DFT results

Crystal  Space group  Theory  Density of states within about 0.4 eV of the Fermi level [states/eV per atom]  Spin polarisation near the Fermi level [%]  Largest spin moment on one atom [μB]  Magnetocrystalline anisotropy (positive for an easy axis) [meV/atom]  Magnetocrystalline anisotropy per volume (positive for an easy axis) [MJ/m³]  Orbital moment of the most magnetic element [μB]  expt.
MnCo2Ge  Fm-3m  DFT (PBEsol)  0.404  60.24  2.993  0.000  0.000  0.016  ordered moment 3.61 μB (for Mn, spin moment, neutron scattering)